Calculated properties

[r2SCAN] Ca2Co4GaSi3 (P4mm): magnetization M = 0.00 μB per atom
[r2SCAN] UFeB2 (Pnma): magnetization M = 0.36 μB per atom
[r²SCAN+U] Ba2PrMoO6 (C2/m) (remark: 4f moments left out): magnetization M = 0.00 μB per atom
[r²SCAN+U] TlNiF6 (P-1) (remark: the magnetic order is undecided): magnetization M = 0.12 μB per atom
[r2SCAN] FeCo3Pt (R3m): magnetization M = 1.86 μB per atom
[r²SCAN+rVV10] BiAsPoSe2 (P21/c): magnetization M = 0.00 μB per atom
[r²SCAN+U] Rb3CrO(CO3)2 (Cmmm): magnetization M = 0.00 μB per atom
[r²SCAN+rVV10] Ba2SnTeS2 (Cm): magnetization M = 0.00 μB per atom
[r2SCAN] Cs4Cu4Fe3S8 (I222): magnetization M = 0.21 μB per atom
[r2SCAN] Ba3Pb5O12 (R3): magnetization M = 0.00 μB per atom
[r2SCAN] K2SeS2 (Cmc2_1): magnetization M = 0.00 μB per atom
[r2SCAN] AgAuZn2 (Fm-3m): magnetization M = 0.00 μB per atom
[HSEsol] Li2CdSnS4 (I-4): magnetization M = 0.00 μB per atom
[HSE06+D3] NaBiO2 (Cc): magnetization M = 0.00 μB per atom
[r2SCAN] anti-Ruddlesden-Popper Ba4Sb2O: magnetization M = 0.00 μB per atom
[r²SCAN+rVV10] lithium oxalate (Li2C2O4) (P2_1/c): magnetization M = 0.00 μB per atom
[PBE] AgGaO2 (Pna21): magnetization M = 0.00 μB per atom
[HSEsol] RbAuSe2 (P4/mbm): magnetization M = 0.00 μB per atom
[r²SCAN+U] Fe3VO6 (C2/m): magnetization M = 0.20 μB per atom
[HSE06] Mg5CdSb4 (P3m1): magnetization M = 0.00 μB per atom
[r²SCAN+U] Mn5CrO8 (C2/m) (remark: the magnetic order is undecided): magnetization M = 0.00 μB per atom
[r²SCAN+rVV10] CuSO4·H2O (C2/c) (remark: the magnetic order is undecided): magnetization M = 0.00 μB per atom
[r2SCAN] Mn3PtN (P4/mmm): magnetization M = 0.95 μB per atom
[r²SCAN+rVV10] BiInSe2S (Pnma): magnetization M = 0.00 μB per atom